First-principles data

Task: estimate the r2SCAN with semicore states result for an O atom (bonded to 2 In and 1 Ga at 1.84 to 2.20 Å) in amorphous In-Ga-Zn oxide (In:Ga:Zn = 2:2:1) (defect-free, quenched sample 3) (remark: such values missed their lab check; a learned potential made the glass).
Answer: C_Q(¹⁷O) 5.35 MHz

Task: estimate the DFT (r2SCAN) result for an O atom (bonded to 1 In and 2 Zn; 2.95 Å from the defect) at an O vacancy (charge +2; the missing O was bonded to 1 Ga and 2 Zn; nearest metals Ga at 2.5 Å, Zn at 2.8 Å, Zn at 2.9 Å, In at 3.0 Å and Ga at 3.7 Å) in low-density a-InGaZnO4 (ρ = 4.75 g/cm³) (remark: such values missed their lab check; a learned potential made the glass).
Answer: C_Q(¹⁷O) 5.62 MHz and asymmetry parameter of the nuclear quadrupole interaction 0.24

Q: What does LAK on r2SCAN geometries give for an O atom (bonded to 2 In and 2 Zn at 1.92 to 2.24 Å) in amorphous In-Ga-Zn oxide (In:Ga:Zn = 1:1:2) (defect-free, quenched sample 2) (remark: such values missed their lab check; a learned potential made the glass)?
A: The C_Q(¹⁷O) is -1.49 MHz.

Task: estimate the HSE06 on r2SCAN geometries result for an O atom (bonded to 1 Ga and 3 Zn at 1.89 to 2.04 Å) in amorphous In-Ga-Zn-O (In:Ga:Zn = 2:1:1) (pristine, quenched model 4) (remark: such values missed their lab check; a learned potential made the glass).
Answer: C_Q(¹⁷O) -3.10 MHz

Q: What does r2SCAN with semicore states give for an O atom (bonded to 1 In, 1 Ga and 1 Zn at 1.83 to 2.07 Å) in amorphous In-Ga-Zn-O (In:Ga:Zn = 3:1:2) (pristine, quenched model 1) (remark: such values missed their lab check; a learned potential made the glass)?
A: The C_Q(¹⁷O) is 4.95 MHz.

Task: estimate the r2SCAN with semicore states result for an O atom (bonded to 1 Ga and 2 Zn at 1.81 to 1.92 Å) in amorphous In-Ga-Zn oxide (In:Ga:Zn = 1:3:2) (defect-free, quenched sample 5) (remark: such values missed their lab check; a learned potential made the glass).
Answer: C_Q(¹⁷O) 3.78 MHz

Task: estimate the DFT (r2SCAN) result for an O atom (bonded to 1 In, 2 Ga and 1 Zn; 3.19 Å from the defect) at an O vacancy holding one H (charge +1; as H on metal; the missing O was bonded to 1 Ga and 3 Zn; nearest metals Zn at 1.7 Å, Zn at 1.9 Å, Zn at 2.1 Å, Ga at 2.7 Å and In at 3.5 Å) in amorphous In-Ga-Zn oxide (In:Ga:Zn = 1:2:1) (remark: such values missed their lab check; a learned potential made the glass).
Answer: C_Q(¹⁷O) 1.47 MHz and asymmetry parameter of the nuclear quadrupole interaction 0.48

Task: estimate the DFT (r2SCAN) result for an O atom (bonded to 3 In and 1 Ga; 2.35 Å from the defect) at an O vacancy (charge +2; the missing O was bonded to 3 In and 1 Ga; nearest metals In at 2.1 Å, Ga at 2.1 Å, In at 2.4 Å, In at 2.7 Å and Ga at 3.1 Å) in amorphous In-Ga mixed oxide with a molar In-to-Ga ratio of 2:1 (remark: such values missed their lab check; a learned potential made the glass).
Answer: C_Q(¹⁷O) -3.25 MHz and asymmetry parameter of the nuclear quadrupole interaction 0.84

Q: What does DFT (r2SCAN) give for an O atom (bonded to 2 Ga and 1 Zn at 1.84 to 1.95 Å) in amorphous In-Ga-Zn oxide (In:Ga:Zn = 1:3:6) (defect-free, quenched sample 2) (remark: such values missed their lab check; a learned potential made the glass)?
A: The C_Q(¹⁷O) is 4.78 MHz and the asymmetry parameter of the nuclear quadrupole interaction is 0.34.

Task: estimate the LAK on r2SCAN geometries result for an O atom (bonded to 4 Zn; 3.05 Å from the defect) at an O vacancy holding two H (charge 0; as two H on metals; the missing O was bonded to 4 In; nearest metals In at 2.3 Å, In at 2.6 Å, In at 2.6 Å, In at 2.8 Å and Zn at 3.0 Å) in amorphous In-Zn mixed oxide with a molar In-to-Zn ratio of 1:2 (remark: such values missed their lab check; a learned potential made the glass).
Answer: C_Q(¹⁷O) 2.64 MHz

Task: estimate the DFT (r2SCAN) result for an O atom (bonded to 3 In and 1 Zn; 3.00 Å from the defect) at an O vacancy (charge +2; the missing O was bonded to 2 In, 1 Ga and 1 Zn; nearest metals Zn at 2.0 Å, Ga at 2.4 Å, In at 2.4 Å, In at 2.4 Å and Zn at 3.2 Å) in amorphous In-Ga-Zn-O (In:Ga:Zn = 2:1:2) (remark: such values missed their lab check; a learned potential made the glass; includes a lasting rearrangement of the glass).
Answer: C_Q(¹⁷O) 2.83 MHz and asymmetry parameter of the nuclear quadrupole interaction 0.68

Q: What does HSE06 on r2SCAN geometries give for an O atom (of a hydroxyl; neighbours In at 2.12 Å (which has 5 O), In at 2.18 Å (5 O); H at 0.978 Å; 0.98 Å from the defect) at an O vacancy holding two H (charge +2; as one H on metal and a hydroxyl; the missing O was bonded to 3 In and 1 Zn; nearest metals Zn at 1.9 Å, In at 2.2 Å, In at 2.2 Å, In at 2.7 Å and Zn at 3.3 Å) in amorphous In-Zn mixed oxide with a molar In-to-Zn ratio of 1:1 (remark: such values missed their lab check; a learned potential made the glass; the structure isn't a minimum in HSE06; the sign means little, as η is near 1)?
A: The C_Q(¹⁷O) is -5.59 MHz and the asymmetry parameter of the nuclear quadrupole interaction is 0.90.

Q: What does LAK on r2SCAN geometries give for an O atom (bonded to 2 In and 2 Zn at 2.06 to 2.14 Å) in amorphous In-Ga-Zn-O (In:Ga:Zn = 5:1:3) (pristine, quenched model 4) (remark: such values missed their lab check; a learned potential made the glass)?
A: The C_Q(¹⁷O) is -1.54 MHz.

Q: What does DFT (r2SCAN) give for an O atom (bonded to 3 Ga at 1.84 to 1.98 Å) in amorphous In-Ga-Zn-O (In:Ga:Zn = 1:4:1) (pristine, quenched model 1) (remark: such values missed their lab check; a learned potential made the glass)?
A: The C_Q(¹⁷O) is 6.16 MHz and the asymmetry parameter of the nuclear quadrupole interaction is 0.31.

Task: estimate the HSE06 on r2SCAN geometries result for an O atom (bonded to 1 In and 2 Ga at 1.81 to 2.32 Å) in amorphous In-Ga mixed oxide with a molar In-to-Ga ratio of 1:1 (pristine, quenched model 2) (remark: such values missed their lab check; a learned potential made the glass).
Answer: C_Q(¹⁷O) -3.97 MHz

Task: estimate the LAK on r2SCAN geometries result for an O atom (bonded to 2 In and 1 Ga; 3.89 Å from the defect) at an O vacancy (charge +2; the missing O was bonded to 1 In, 1 Ga and 2 Zn; nearest metals Zn at 2.1 Å, In at 2.5 Å, Ga at 2.6 Å, Zn at 2.7 Å and Zn at 3.5 Å) in amorphous In-Ga-Zn-O (In:Ga:Zn = 4:2:3) (remark: such values missed their lab check; a learned potential made the glass; includes a lasting rearrangement of the glass).
Answer: C_Q(¹⁷O) 3.61 MHz

Q: What does DFT (r2SCAN) give for an O atom (bonded to 3 In at 2.03 to 2.19 Å) in amorphous In-Ga-Zn-O (In:Ga:Zn = 10:1:1) (pristine, quenched model 3) (remark: such values missed their lab check; a learned potential made the glass)?
A: The C_Q(¹⁷O) is 3.44 MHz and the asymmetry parameter of the nuclear quadrupole interaction is 0.70.

Q: What does DFT (r2SCAN) give for an O atom (bonded to 1 Ga and 3 Zn; 2.97 Å from the defect) at an O vacancy holding one H (charge -1; as H on metal; the missing O was bonded to 2 Ga and 1 Zn; nearest metals Ga at 1.8 Å, Zn at 1.9 Å, Ga at 2.7 Å, Ga at 3.1 Å and Ga at 3.4 Å) in amorphous In-Ga-Zn oxide (In:Ga:Zn = 1:1:4) (remark: such values missed their lab check; a learned potential made the glass; it may ionize in a larger cell; metals trap two of the electrons, and in HSE06 such forms are almost never as stable as charge +1)?
A: The C_Q(¹⁷O) is -2.61 MHz and the asymmetry parameter of the nuclear quadrupole interaction is 0.21.

Q: What does LAK on r2SCAN geometries give for an O atom (bonded to 4 Zn; 2.89 Å from the defect) at interstitial H (charge -1; as H on metal; nearest metals Zn at 1.6 Å, Zn at 2.7 Å, Zn at 2.8 Å, Zn at 3.0 Å and Zn at 3.2 Å) in amorphous Ga-Zn mixed oxide with a molar Ga-to-Zn ratio of 1:5 (remark: such values missed their lab check; a learned potential made the glass; usually not the lowest form at this charge; includes a lasting rearrangement of the glass)?
A: The C_Q(¹⁷O) is 2.66 MHz.

Task: estimate the HSE06 on r2SCAN geometries result for an O atom (bonded to 3 Ga; 1.57 Å from the defect) at interstitial H (charge +1; as a hydroxyl; nearest metals Ga at 2.4 Å, Ga at 2.5 Å, Ga at 2.6 Å, Ga at 2.6 Å and Ga at 2.7 Å) in a-Ga2O3 (remark: such values missed their lab check; a learned potential made the glass).
Answer: C_Q(¹⁷O) 4.64 MHz

Task: estimate the HSE06 on r2SCAN geometries result for an O atom (bonded to 1 In, 1 Ga and 2 Zn; to 1 In, 1 Ga and 1 Zn without the defect; 3.67 Å from the defect) at an O vacancy holding two H (charge 0; as two H on metals; the missing O was bonded to 2 In, 1 Ga and 1 Zn; nearest metals In at 1.8 Å, Ga at 2.1 Å, Zn at 2.4 Å, In at 2.4 Å and In at 3.4 Å) in amorphous In-Ga-Zn-O (In:Ga:Zn = 2:3:1) (remark: such values missed their lab check; a learned potential made the glass).
Answer: C_Q(¹⁷O) -4.69 MHz

Task: estimate the LAK on r2SCAN geometries result for an O atom (bonded to 2 In and 2 Zn; 2.86 Å from the defect) at an O vacancy (charge +2; the missing O was bonded to 4 In; nearest metals In at 1.7 Å, In at 2.1 Å, In at 2.3 Å, In at 2.5 Å and Zn at 3.2 Å) in amorphous In-Ga-Zn-O (In:Ga:Zn = 5:1:6) (remark: such values missed their lab check; a learned potential made the glass; includes a lasting rearrangement of the glass).
Answer: C_Q(¹⁷O) 1.96 MHz

Q: What does DFT (r2SCAN) give for an O atom (bonded to 2 In and 2 Zn; 3.78 Å from the defect) at an O vacancy (charge 0; the missing O was bonded to 1 In and 3 Zn; nearest metals In at 1.7 Å, Zn at 1.8 Å, Zn at 1.9 Å, Zn at 2.3 Å and Zn at 3.4 Å) in amorphous In-Zn mixed oxide with a molar In-to-Zn ratio of 1:3 (remark: such values missed their lab check; a learned potential made the glass)?
A: The C_Q(¹⁷O) is -1.75 MHz and the asymmetry parameter of the nuclear quadrupole interaction is 0.69.